Calculated properties

- Ac₃O₄Br (space group P4/mmm, no. 123): r²SCAN+D4 average high-frequency dielectric constant 3.920, static refractive index n(0) averaged over directions 1.980, n_e − n_o -0.103
- NaLuPoTe (space group R-3m, no. 166), 2 + 2 superlattice: r2SCAN average high-frequency dielectric constant 7.138, static refractive index n(0) averaged over directions 2.672
- FrCsAgGaCl₆ (space group F-43m, no. 216): PBEsol (remark: doubtful) average high-frequency dielectric constant 4.238, static refractive index n(0) averaged over directions 2.059
- Cs₅AuO₂Te (space group P4/mmm, no. 123): PBEsol (remark: doubtful) average high-frequency dielectric constant 3.829, static refractive index n(0) averaged over directions 1.957
- SrO₂ (space group Cmcm, no. 63), +2.25% uniaxial strain along [001]: LDA average high-frequency dielectric constant 2.884, static refractive index n(0) averaged over directions 1.698
- YInO₃ (space group Cm, no. 8): PBEsol average high-frequency dielectric constant 4.813, static refractive index n(0) averaged over directions 2.194
- LaSe₂ (space group Immm, no. 71), +1.5% biaxial strain in the (010) plane: PBEsol (remark: doubtful) average high-frequency dielectric constant 7.709, static refractive index n(0) averaged over directions 2.776
- K₃SbSe₃ (space group R3m, no. 160): AM05 average high-frequency dielectric constant 4.523, static refractive index n(0) averaged over directions 2.127, n_e − n_o -0.280